Computed values

When the reaction O-H* + AlMe3 → O-AlMe2* + CH4 (AlMe3 = trimethylaluminium) on a-SiO2 slab with 4.1 surface OH per nm² (1.45 nm² supercell) is calculated with r2SCAN+rVV10 (remark: one patch of a glass that a learned potential made; the slab has a lower form), the Bader charge of the reacting H atom at the transition state is 0.50 e, the Bader charge of the reacting Al atom at the transition state is 2.42 e and the Bader charge of the reacting C atom at the transition state is -0.68 e.